rev-vdW-DF2 run on tetragonal Mg4Au5Cu (space group P4/mmm), Cd_Mg center (8-fold site), sublattice concentration 1/16 finished: mean density of states in a window of roughly ±0.4 eV centred on E_F = 0.265 states/eV per atom
DFT-PBEsol run on orthorhombic MgSc2SnSi (space group Pmc21) finished: reflectivity at 589 nm = 50.89 %, refractive index n (λ = 589 nm) = 2.986, k at 589 nm = 2.904, refractive index n (λ = 193 nm) = 1.065, k at 193 nm = 2.501
DFT-PBEsol run on rhombohedral TiGaF6 (space group R-3), neutral V_Ga center, 32 atoms per supercell, pure elements as reference finished: E_f = 0.2 eV
DFT-r2SCAN run on Zr2Si (space group I4/mcm), Co substituting for Zr, 1 in 16 finished: lattice constant a = 6.556 Å, lattice parameter c = 5.295 Å, ⟨d_NN⟩ (dopant site, 15-fold coordination) = 3.164 Å, atomic volume change ΔΩ/Ω_0 = -2.210 %
DFT-HSE06 run on orthorhombic BaTi2HfO6 (space group Pmn21), Rb_Ba center, sublattice concentration 1/4 (remark: doubtful: it includes the strain energy of another functional's geometry) finished: energy of substitution = 2.7 eV
BEEF-vdW run on orthorhombic VPd2Ag (space group Cmmm) finished: calculated bandgap energy = 0.0 eV
DFT-r2SCAN run on rhombohedral LiLa2FeO6 (space group R-3), Cr_Li center, sublattice concentration 1/4 (remark: not the ground state) finished: lattice constant a = 5.498 Å, lattice parameter c = 13.20 Å, ⟨d_NN⟩ (dopant site, 6-fold coordination) = 1.913 Å, atomic volume change ΔΩ/Ω_0 = 2.740 %
DFT-HSE06 run on tetragonal PdNiSn4 (101) (space group P4/mmm), 7.3 Å slab finished: work function Φ = 4.5 eV